Computed values

According to DFT-LDA, Ga2AlAs2Sb [Cm, monoclinic] (remark: doubtful: the gap is so narrow that the bands may be inverted) has a hole effective mass (harmonic mean over directions) of 0.089 mₑ.